First-principles data

ZrPtGa (P63/mmc, #194), neutral Ga vacancy, 36-atom cell, μi = μi(pure element) by HSE (remark: doubtful: it includes the strain energy of another functional's geometry) => formation energy 2.75 eV
La3CoAl3Sn2 (P31m, #157), neutral antisite Co on the La sublattice, 27-atom cell, μi = μi(pure element) by HSE (remark: doubtful: it includes the strain energy of another functional's geometry) => formation energy 1.58 eV
Ti3Te (Pm-3n, #223), neutral Te vacancy, 32-atom cell, Ti-rich growth conditions by MACE-MPA-0 (machine-learned potential) => formation energy 2.53 eV
In5As3S3 (Pm, #6), neutral S vacancy (2-fold site), 33-atom cell, μi = μi(pure element) by HSE (remark: doubtful: it includes the strain energy of another functional's geometry) => formation energy 1.23 eV
YSc6InN8 (R3m, #160), neutral antisite In on the Sc sublattice (site 3 of 6), 48-atom cell, μi = μi(pure element) by MACE-MPA-0 (machine-learned potential) => formation energy 4.45 eV
BaMgAsH (P4/nmm), neutral H interstitial, 32-atom cell, from the pure elements by r²SCAN => formation energy 1.35 eV
Au2Zn2Al (P2/c, #13), neutral antisite Al on the Zn sublattice (12-fold site), 30-atom cell, μi = μi(pure element) by PBEsol+D3(BJ) (remark: doubtful: it includes the strain energy of another functional's geometry) => formation energy -0.50 eV
Mg2Au4AgAl (R-3m, #166), neutral antisite Mg on the Al sublattice, 32-atom cell, μi = μi(pure element) by PET-OMAD-S (machine-learned potential) => formation energy -0.19 eV
Ga4N2PAs (Pm, #6), neutral P vacancy, 32-atom cell, μi = μi(pure element) by r²SCAN => formation energy 1.04 eV
B6P5As (Cm, #8), neutral P vacancy (site 4 of 5), 24-atom cell, μi = μi(pure element) by GGA-PBEsol (remark: doubtful: the cell, or its vacuum, may be too small for this result) => formation energy 4.82 eV
Zr6RhAs2 (P31m, #157), neutral N in an interstitial position, 27-atom cell, μi = μi(pure element) by AM05 (remark: doubtful: it includes the strain energy of another functional's geometry) => formation energy -2.07 eV
TiIrGe (Pnma, #62), neutral Ir vacancy, 24-atom cell, μi = μi(pure element) by HSE (remark: doubtful: it includes the strain energy of another functional's geometry) => formation energy 1.91 eV
Sc2CuGa2 (P4/mbm), neutral Sc vacancy, 30-atom cell, from the pure elements by r2SCAN+SOC (remark: doubtful: it includes the strain energy of another functional's geometry) => formation energy 3.27 eV
Hf3ZrTaS10 (P3m1, #156), neutral S vacancy (site 5 of 10), 45-atom cell, μi = μi(pure element) by TPSS (remark: doubtful: it includes the strain energy of another functional's geometry) => formation energy 3.28 eV
ScIn2Ga2N5 (R3m, #160), neutral O in an interstitial position, 30-atom cell, μi = μi(pure element) by r2SCAN+rVV10 => formation energy 0.17 eV
Zr2Pd9Ge (P4/mmm), neutral Ge-on-Pd antisite (site 2 of 4), 24-atom cell, from the pure elements by r2SCAN+SOC (remark: doubtful: it includes the strain energy of another functional's geometry) => formation energy 1.82 eV
TiPtSi (P63mc), neutral Si vacancy, 36-atom cell, from the pure elements by GGA-PBEsol => formation energy 3.28 eV
MoCuAl2 (P4/mmm, #123), neutral Mo vacancy, 32-atom cell, μi = μi(pure element) by GGA-PBEsol => formation energy 0.18 eV
Ca2Ir4ZnP3 (P-4m2, #115), neutral Ir vacancy (site 3 of 3), 30-atom cell, μi = μi(pure element) by SG4 (remark: doubtful: it includes the strain energy of another functional's geometry) => formation energy 0.04 eV
Zn8S4Se3Te (Pmm2, #25), neutral Zn vacancy (site 5 of 5), 32-atom cell, μi = μi(pure element) by r2SCAN+rVV10 (remark: doubtful: it includes the strain energy of another functional's geometry) => formation energy 3.94 eV
Mg3GaSn4 (Pmmm, #47), neutral antisite Sn on the Ga sublattice, 32-atom cell, μi = μi(pure element) by r²SCAN => formation energy 0.25 eV
GeSi5 (R3, #146), neutral Ge vacancy (site 1 of 2), 48-atom cell, Si-rich growth conditions by r²SCAN => formation energy 3.97 eV
RuPtAl2 (P4/mmm), neutral Al-on-Ru antisite, 32-atom cell, from the pure elements by r2SCAN+SOC (remark: doubtful: it includes the strain energy of another functional's geometry) => formation energy 2.31 eV
Ca3ZnO4 (Pmn21), neutral O vacancy (site 2 of 3), 32-atom cell, from the pure elements by GGA-PBEsol => formation energy 5.10 eV
TaNb3W2C3 (P3m1, #156), neutral antisite W on the Ta sublattice, 36-atom cell, μi = μi(pure element) by GGA-PBEsol => formation energy 0.86 eV
Lu2GeSiO7 (Cm, #8), neutral O vacancy (site 3 of 5), 33-atom cell, μi = μi(pure element) by MACE-MPA-0 (machine-learned potential) => formation energy 4.60 eV
MoCo3Si5 (I-4m2, #119), neutral Co self-interstitial, 36-atom cell, μi = μi(pure element) by DFT-LDA (remark: doubtful: it includes the strain energy of another functional's geometry) => formation energy -0.52 eV
CdHg5Te6 (P1, #1), neutral antisite Hg on the Te sublattice (site 6 of 6), 24-atom cell, μi = μi(pure element) by r²SCAN => formation energy 1.45 eV
Mg15Si (P-6m2), neutral Mg vacancy (site 4 of 5), 48-atom cell, Si-rich by PET-OMAD-S (machine-learned potential) => formation energy 0.63 eV
Mg7CuO8 (P4/mmm, #123), neutral Mg vacancy (site 3 of 4), 32-atom cell, μi = μi(pure element) by LAK (remark: doubtful: it includes the strain energy of another functional's geometry) => formation energy 7.06 eV
Sc4Ru2GaSn (R-3m), neutral Sc-on-Ga antisite, 32-atom cell, from the pure elements by GGA-PBEsol => formation energy 1.95 eV
TaZnAl2 (P4/mmm), neutral Ta-on-Zn antisite, 32-atom cell, from the pure elements by HSE (remark: doubtful: it includes the strain energy of another functional's geometry) => formation energy -0.05 eV